First-principles data

* Y5RuAg4, (101) film, about 10 Å thick (on the ordered crystal's own axes), with Cu for the outermost Ag: DFT (PBEsol) work function Φ 3.5 eV
* Sb2CrS6 [C2/m]: HSE06 hybrid DFT calculated energy gap 0.0 eV